* Pca2₁ Hf0.5Zr0.5O2, (011) thin film, in-plane biaxial strain +1%, one Hf16Zr16O64 quasirandom supercell, homogeneous ferroelectric switching with the path passing through the tetragonal polymorph: HSE06 on r2SCAN+rVV10 geometries (remark: not checked against measurements) switching barrier Eb 63.1 meV per formula unit
* (Be, Ti)-codoped w-AlN with Be on 25% and Ti on 25% of cation sites, cell relaxed to zero stress, single Al24Be12Ti12N48 SQS, lowest-energy polarization inversion path found with no imposed uniformity, 48 f.u.: r2SCAN+rVV10 (remark: not checked against measurements) switching barrier Eb 53.4 meV per formula unit
* wurtzite-type ZnO with calcium substituted on 8.33% of the cation sites, uniform switching path through layered-hexagonal, (0001) film, ε_biax = +3%, one quasirandom Zn44Ca4O48 cell: DFT-LDA (remark: not checked against measurements) switching barrier Eb 104.2 meV per formula unit, energy difference between the reversed and initial states at fixed dopant positions 0.0 meV per formula unit, Ps along c (ΔP/2) 69.1 μC cm⁻²
* Pca2₁ HfO2 with 12.5% Y on cation sites, compensated by vacancies on 3.12% of O sites, 0% biaxially strained (001) film, disorder represented by a single Hf28Y4O62 SQS, concerted polarization flip via Pbcm as the oxygens pass between cations from one side of their plane to the other: DFT (PBEsol) (remark: not checked against measurements) switching barrier Eb 178.5 meV per formula unit, energy difference between the reversed and initial states at fixed dopant positions 20.6 meV per formula unit, Ps along c (ΔP/2) 69.7 μC cm⁻²
* Pca2₁ HfO2 with 6.25% Li on cation sites, compensated by vacancies on 4.69% of O sites, cell relaxed to zero stress, single Hf30Li2O61 SQS, lowest-energy polarization inversion path found with no imposed uniformity, 32 f.u.: DFT (PBEsol) (remark: not checked against measurements) switching barrier Eb 13.4 meV per formula unit
* polar orthorhombic (Pca21) Hf0.5Zr0.5O2 with Eu on 6.25% of the cation sites and compensating vacancies on 1.56% of the O sites, stress-free, one quasi-random Hf15Zr15Eu2O63 cell, uniform polarization reversal with the polar and spacer layers swapping roles: HSE06 on r2SCAN+rVV10 geometries (remark: not checked against measurements) switching barrier Eb 46.4 meV per formula unit
* polar orthorhombic HfO2 with Ce substituting for 12.5% of the cations, (001) film, +2% biaxial strain, one Hf28Ce4O64 SQS, lowest-barrier unconstrained switching path found, 32 f.u.: DFT-LDA (remark: not checked against measurements; the path passes a structure below both polar states) switching barrier Eb 22.5 meV per formula unit
* polar orthorhombic (Pca21) ZrO2 with La on 6.25% of the cation sites and Ta on 6.25% of the cation sites, (001) film, 0% biaxial strain, one Zr28La2Ta2O64 SQS, lowest-barrier unconstrained switching path found, 32 f.u.: DFT-LDA (remark: not checked against measurements) switching barrier Eb 18.0 meV per formula unit
* wurtzite-type ZnO containing Ga at 4.17% of cation sites and charge-balancing cation vacancies at 2.08% of cation sites, fully relaxed, one Zn45Ga2O48 SQS, uniform switching through the layered hexagonal (P6_3/mmc) structure: r2SCAN+rVV10 (remark: not checked against measurements) switching barrier Eb 92.6 meV per formula unit, energy difference between the reversed and initial states at fixed dopant positions 0.2 meV per formula unit
* polar orthorhombic (Pca21) HfO2 with La on 6.25% of the cation sites and compensating vacancies on 1.56% of the O sites, (001) film at 0% biaxial strain, one quasi-random Hf30La2O63 cell, uniform polarization reversal through the tetragonal structure: r2SCAN+rVV10 (remark: not checked against measurements; the tetragonal structure is distorted) switching barrier Eb 71.7 meV per formula unit, energy difference between the reversed and initial states at fixed dopant positions 47.0 meV per formula unit, Ps along c (ΔP/2) 47.6 μC cm⁻²
* wurtzite ZnS with Mg on 4.17% of the cation sites, stress-free, one quasi-random Zn46Mg2S48 cell, uniform polarization reversal through the layered hexagonal structure: HSE06 on r2SCAN+rVV10 geometries (remark: not checked against measurements) switching barrier Eb 323.3 meV per formula unit
* polar orthorhombic (Pca21) ZrO2 with Y on 12.5% of the cation sites and W on 6.25% of the cation sites, all stresses relaxed to zero, one SQS model Zr26Y4W2O64, homogeneous (not domain-wall) switching with polar and spacer layers swapped: DFT-LDA (remark: not checked against measurements) switching barrier Eb 21.3 meV per formula unit, energy difference between the reversed and initial states at fixed dopant positions 3.2 meV per formula unit, Ps along c (ΔP/2) 53.1 μC cm⁻²
* wurtzite-type AlN with yttrium substituted on 8.33% of the cation sites, (0001) film, 0% biaxial strain, one Al44Y4N48 SQS, lowest-barrier unconstrained switching path found, 48 f.u.: r2SCAN meta-GGA (remark: not checked against measurements) switching barrier Eb 71.2 meV per formula unit
* polar o-phase ZrO2 (Pca21, No. 29) with Se at an anion-site fraction of 6.25%, unstressed, Zr32O60Se4 simulation cell, uniform polarization switching through a tetragonal intermediate structure: DFT-LDA (remark: not checked against measurements; the band's highest image may be no saddle; the tetragonal structure is no minimum here, so the path may pass by others) switching barrier Eb 210.6 meV per formula unit
* Y–Ti co-doped polar o-phase HfO2 (Pca2_1) with Y on 12.5% and Ti on 6.25% of cation sites, compensated by vacancies on 3.12% of O sites, all stresses relaxed to zero, one SQS model Hf26Y4Ti2O62, homogeneous (not domain-wall) switching with polar and spacer layers swapped: HSE06 on r2SCAN+rVV10 geometries (remark: not checked against measurements; the polar phase is strongly distorted) switching barrier Eb 55.9 meV per formula unit
* Hf0.5Zr0.5O2:(Al,H) in the polar Pca2₁ phase, 3.12% cation-site Al and 1.56% anion-site H, cell relaxed to zero stress, single Zr16Hf15AlO63H SQS, lowest-energy polarization inversion path found with no imposed uniformity, 32 f.u.: r2SCAN+rVV10 (remark: not checked against measurements) switching barrier Eb 48.1 meV per formula unit